Crystal & Space group & Theory & Color coordinate L* & CIELAB red-green coordinate a* & b* & Colour coordinate C* (CIELAB) \\
\hline
Ti₂V₃C₄ & C2/m & r²SCAN & 75 & 2 & 3 & 4 \\
TiV₈Mo₃ & P3m1 & r²SCAN & 82 & -1 & 1 & 1 \\
La2PtSi2 & C2/m & r²SCAN & 73 & 2 & 4 & 4 \\
Ta3SiC2 & P63/mmc & r²SCAN & 80 & 2 & -1 & 2 \\
VIr₂Al₈ & Immm & r²SCAN & 73 & 3 & -2 & 3 \\
LuMg3Rh4 & R-3m & r²SCAN & 77 & -1 & 2 & 2 \\
PdCu₅Al₆ & Cmmm & r²SCAN & 86 & 0.00 & -1 & 1 \\
YZn₂In & Pmma & r²SCAN & 82 & -1 & 1 & 1 \\
YCo₂Al₁₀ & Cmcm & r²SCAN & 83 & 0.00 & 2 & 2 \\
CaSc₂Ni₂ & P4/mbm & r²SCAN & 76 & 0.00 & 3 & 3 \\
LaTa₂O₆ & C2/m & r²SCAN & 44 & 5 & 0.00 & 5 \\
MgCu₂Al & Fm3̄m & r²SCAN & 85 & -1 & -9 & 9 \\
Ca3AgAl8 & R3m & r²SCAN & 83 & 1 & -1 & 1 \\
GaSbS & Cmc21 & r²SCAN+rVV10 & 74 & 4 & 16 & 17 \\
TaCo₄B₂ & Cmmm & r²SCAN & 81 & 2 & 0.00 & 2 \\
Ca₂Pd & Pnma & r²SCAN & 80 & -1 & 16 & 16 \\
Ba₃Pd₂Zn₃ & Cmcm & r²SCAN & 79 & -1 & 4 & 4 \\
Ca₂Pd₅In & I4/mmm & r²SCAN & 79 & 1 & 3 & 4 \\
Zn₂Ga₃ & P3̄m1 & r²SCAN & 94 & 1 & 1 & 1 \\
SrLaMg₂Rh & P4/mmm & r²SCAN & 74 & -6 & 4 & 7 \\
Ca₂Mg₆Zn₃ & P6̄2m & r²SCAN & 90 & 6 & 8 & 10 \\
Ba₂LaAl₂As₄ & C2/m & r²SCAN+rVV10 & 63 & 0.00 & -4 & 4 \\
Ba₅CaMg₆ & Immm & r²SCAN & 79 & -2 & 1 & 2 \\
TiAlGe & P4/nmm & r²SCAN & 76 & 2 & -2 & 3 \\